Simulation summary

crystal, case, theory, on-site force constant of Ca (in any direction) [eV/Å²]
cubic diamond (C), "calcium at a substitutional site (CaC), charge state -2", r2SCAN meta-GGA, 29.3